Computed values

NiCuAl4 (space group Cmmm) (on the lattice of PtCuAl4) was studied in DFT-PBEsol, where its N(E) within ~0.2 eV of EF equals 0.357 states/eV per atom.
rhombohedral AlGa2InO6 (space group R3) was studied in GW (G₀W₀@PBE), where its computed minimum direct energy gap equals 4.508 eV.
HfZr3O8 (space group Pm) was studied in MACE-MPA-0 (machine-learned potential), where its E_form equals -3.6 eV per atom.
rhombohedral Co12NdB6 (space group R-3m) was studied in DFT-PBE, where its a-axis lattice constant equals 9.419 angstrom and its unit-cell edge length c equals 7.431 angstrom. When it is measured, a = 9.489 Å (SrNi12B6 type, 298 K).
hexagonal Au2Sr (space group P6/mmm) (-1.5% biaxial strain in the (0001) plane, other dimensions held) was studied in PET-OMAD-S (machine-learned potential), where its lowest q = 0 optical phonon frequency ν_opt (minus sign if imaginary) equals 58.15 cm⁻¹.
trigonal InCuI4 (space group P-3m1) was studied in PBE+D3(BJ), where its a-axis lattice constant equals 4.090 angstrom, its unit-cell edge length c equals 26.13 angstrom, its D_calc equals 6.018 g/cm³, its average nearest-neighbor distance equals 2.933 angstrom, its minimum distance from Cu to its nearest neighbors equals 2.806 angstrom and its longest Cu–neighbour distance in the first coordination sphere equals 2.808 angstrom.
Within DFT-PBEsol, hexagonal Mo2TiC3 (space group P-6m2) (+4.5% biaxial strain in the (0001) plane, other dimensions held) is found to have a N(E) within ~0.4 eV of EF of 0.495 states/eV per atom.
trigonal NbSeS (space group P-3m1) was studied in rev-vdW-DF2, where its E_form equals -1.0 eV per atom.
tetragonal TiSi2C3 (space group I-4m2) (+1% biaxial strain in the (001) plane) was studied in DFT-PBE, where its lowest q = 0 optical phonon frequency ν_opt (minus sign if imaginary) equals 217.5 cm⁻¹.
Within DFT-PBEsol, willemite-II Si3N4 (space group I-43d) (-4.5% biaxial strain in the (110) plane, other dimensions held) (remark: doubtful) is found to have a harmonic average of the effective mass of holes over crystal directions of 1.225 m_0.
Within PBE+D3, orthorhombic PbSi3C4 (space group Amm2) (Pm order) (remark: doubtful: it includes the strain energy of another functional's geometry) is found to have an energy per atom referenced to the Amm2 atomic arrangement of -0.002 meV/atom.
orthorhombic NiPdPtFe (space group Pmm2) (+3.6% biaxial strain in the (001) plane, other dimensions held) was studied in MACE-MPA-0 (machine-learned potential), where its energy relative to the unstrained structure equals 44.00 meV/atom and its average in-plane stress (tensile positive) equals 12.95 GPa.
cubic strontium stannate (at 7.5 GPa) was studied in WC (remark: doubtful), where its harmonic average of the effective mass of holes over crystal directions equals 0.979 m_0.
HP3-silicon disulfide (+1.5% biaxial strain in the (001) plane) was studied in PBEsol0, where its computed electronic band gap equals 4.5 eV.
trigonal ZnCd2MgS4 (space group P3m1) was studied in GW (G₀W₀@PBE), where its computed electronic band gap equals 2.6 eV.
Within DFT (LDA), trigonal CrRuN2 (space group P3m1) is found to have a computed electronic band gap of 0.0 eV.